Computed values

Within DD-RSH-CAM, an Ag-for-Dy substitution in cubic Dy<sub>2</sub>O<sub>3</sub> (at the 8a Wyckoff position with 6 O nearest neighbours, average distance 2.28 Å) is found to have a r_min(Ag–O), charge state q = -1 of 2.23 angstrom, a displacement of Ag from the lattice site in charge state -1 of 0.00 angstrom, a r_min(Ag–O), charge state q = -2 of 2.47 angstrom and a displacement of Ag from the lattice site in charge state -2 of 0.07 angstrom. Within HSE06, Ag on Si's site in ZrSiO4 (I41/amd) is found to have a r_min(Ag–O), charge state q = +3 of 1.85 angstrom, a displacement of Ag from the lattice site in charge state +3 of 1.19 angstrom, a r_min(Ag–O), charge state q = +2 of 1.86 angstrom, a displacement of Ag from the lattice site in charge state +2 of 1.11 angstrom, a r_min(Ag–O), charge state q = +1 of 1.87 angstrom and a displacement of Ag from the lattice site in charge state +1 of 1.03 angstrom. Within DD-RSH-CAM, substitutional Ag on the Mg site (Ag_Mg) in magnesium aluminate spinel (Fd-3m) (remark: this charge state isn't settled) is found to have a r_min(Ag–O), charge state q = +3 of 1.96 angstrom and a displacement of Ag from the lattice site in charge state +3 of 0.15 angstrom. Within r2SCAN, substitutional Ag on the Y site (Ag_Y) in YAG (YAG) (remark: this charge state isn't settled) is found to have a r_min(Ag–O), charge state q = +1 of 2.28 angstrom and a displacement of Ag from the lattice site in charge state +1 of 0.09 angstrom.